NiO₂Rb₃ (P4₂/mnm, No. 136)
functional: r2SCAN+rVV10 shifted to the HSE06 gap
long-wavelength index of refraction: 1.79
electronic contribution to the dielectric constant: 3.21
refractive index at 589 nm: 1.85
optical anisotropy Δn in the long-wavelength limit: 0.054
optical anisotropy Δn (589 nm): 0.069
absorption threshold for vertical transitions at α = 1 μm⁻¹: 3.42 eV

Rb3NaPb2F9 (P-3m1)
functional: r2SCAN
main component V_zz of the EFG tensor at Na: 0.17 ×10²¹ V/m²
EFG asymmetry (Na): 0.00
magnitude of the Na quadrupole coupling constant: 0.439 MHz
highest-frequency Na NQR line: 0.219 MHz
main component V_zz of the EFG tensor at Pb: -3.81 ×10²¹ V/m²
EFG asymmetry (Pb): 0.00

Nb₈W (I4/mmm, No. 139)
functional: r2SCAN
DOS(E_F): 1.23 per eV per atom

H₈K₃Re (I4̄2m, No. 121)
functional: r2SCAN
effective mass of electrons: 1.80 m_e

C₁₃H₇CdNO₅ (P1̄, No. 2)
functional: r2SCAN with spin–orbit coupling
spin-orbit-induced spin splitting in the valence band: 0.00 meV
spin-splitting coefficient α_VB: 0.00 eV Å
spin splitting of the conduction band: 0.00 meV
SOC-induced spin-splitting parameter α (conduction band): 0.00 eV Å

FeIr₆Zn (P4/mmm, No. 123)
functional: r2SCAN
average QTAIM atomic volume of Fe: 8.9 Å^3
average QTAIM atomic volume of Ir: 15.5 Å^3
average QTAIM atomic volume of Zn: 9.2 Å^3

CCoLa (P2₁/c, No. 14)
functional: r2SCAN
elastic constant C44: 69.7 GPa
elastic constant C55: 67.4 GPa
elastic constant C66: 27.5 GPa
elastic constant C15: -26.8 GPa
elastic constant C25: -7.1 GPa
elastic constant C35: -55.6 GPa

C₉H₁₀BrIO (P1̄, No. 2)
functional: r2SCAN+rVV10
effective electron mass along a direction 14° from [010]: 6.3 m_e
effective electron mass at 21° to the a* axis: 23 m_e